- CsMnPuS₃ (Cmcm): r2SCAN+rVV10 nearest-neighbour Mn–S distance 2.36 Å, nearest-neighbour Pu–S distance 2.79 Å, nearest-neighbour Cs–S distance 3.53 Å
- ErNi2Ge2 (I4/mmm): r²SCAN nearest-neighbour Ni–Ge distance 2.33 Å, nearest-neighbour Er–Ge distance 3.10 Å
- La3Ru2Al3 (C2/m): r²SCAN nearest-neighbour Ru–Al distance 2.54 Å, nearest-neighbour La–Ru distance 2.57 Å, NN Al–Al separation 3.35 Å
- Au₆BiMg (P4/mmm): r²SCAN NN Au–Au separation 2.88 Å, nearest-neighbour Mg–Au distance 2.88 Å, nearest-neighbour Au–Bi distance 2.93 Å
- O₅Rb₂SiZr (Pnma): r²SCAN nearest-neighbour Si–O distance 1.64 Å, nearest-neighbour Zr–O distance 2.08 Å, nearest-neighbour Rb–O distance 2.79 Å
- BaCaInMg (F4̄3m): r²SCAN nearest-neighbour Ba–In distance 3.55 Å, nearest-neighbour Ba–Mg distance 3.55 Å, nearest-neighbour Ca–Mg distance 3.55 Å
- Ag₃NbS₄ (Pmn2₁): r²SCAN nearest-neighbour Nb–S distance 2.28 Å, nearest-neighbour Ag–S distance 2.51 Å
- AlPb₃Zr₅ (P6₃/mcm): r²SCAN nearest-neighbour Zr–Al distance 2.78 Å, NN Zr–Zr separation 2.97 Å, nearest-neighbour Zr–Pb distance 3.02 Å
- NpO₈P₂Yb (C2): r²SCAN nearest-neighbour P–O distance 1.53 Å, nearest-neighbour Yb–O distance 2.33 Å, nearest-neighbour Np–O distance 2.42 Å
- Rh₂ScY (Fm3̄m): r²SCAN nearest-neighbour Sc–Rh distance 2.87 Å, nearest-neighbour Y–Rh distance 2.87 Å
- CaAuGa3 (Cmcm): r²SCAN nearest-neighbour Au–Ga distance 2.51 Å, NN Ga–Ga separation 2.61 Å, nearest-neighbour Ca–Au distance 3.21 Å
- MnNi₈Y₃ (R3m): r²SCAN NN Ni–Ni separation 2.43 Å, nearest-neighbour Mn–Ni distance 2.77 Å, nearest-neighbour Y–Ni distance 2.78 Å
- Sc5Hf2Zr5 (P-1): r²SCAN nearest-neighbour Hf–Zr distance 3.13 Å, NN Zr–Zr separation 3.15 Å, NN Sc–Sc separation 3.17 Å, nearest-neighbour Sc–Zr distance 3.17 Å
- CuPdZn₂ (Fm3̄m): r²SCAN nearest-neighbour Cu–Zn distance 2.59 Å, nearest-neighbour Pd–Zn distance 2.59 Å
- Co₂Fe (Cmcm): r²SCAN nearest-neighbour Fe–Co distance 2.42 Å, NN Co–Co separation 2.44 Å
- Au₂Ba₃Cu (Pnma): r²SCAN nearest-neighbour Cu–Au distance 2.70 Å, nearest-neighbour Ba–Cu distance 3.26 Å